## ZnIn2SeS3 in No. 8
PBEsol results
average volume per atom: 24.3 A^3/atom

## silver tungsten sulfide in No. 121, +3% uniaxial strain along [100]
r2SCAN+rVV10 results
energy difference ΔE with respect to the unstrained lattice: 4.190 meV atom⁻¹
uniaxial stress (tension positive): 1.817 GPa

## LuScS2Br2 in No. 25
optB88-vdW results
average volume per atom: 26.6 A^3/atom

## Sr2AlGeP in No. 11, on the lattice of Ca2AlGeP
PBEsol results
calculated energy gap: 0.00 eV